formula & symmetry & case & method & remark & calculated minimum direct band gap [eV] & experiment \\
\hline
Ge2Sb2Te5(010) surface & Cm, No. 8 & slab thickness = 12.0 Å & DFT-PBEsol & - & 0.381 & bulk Ge2Sb2Te5 (hexagonal, P-3m1): optical gap = 0.5 eV \\
tetragonal WO3(100) surface & P4/ncc, No. 130 & slab thickness = 8.0 Å & DFT-PBE & - & 1.874 & bulk WO3 (P21/c): smallest direct gap = 3.5 eV (direct optical gap, photoelectrochemical) \\
SrFe2As2 (strontium iron arsenide) & I4/mmm, No. 139 & (101) slab, slab thickness = 3.7 Å & PW91 & doubtful & 0.364 & - \\
ordered Hg0.4Zn0.6S & - & (11-20)-cut slab, ~8 Å thick, indexed on the ordered crystal's axes, outermost S replaced by Se & PBE0@PBE & - & 3.085 & - \\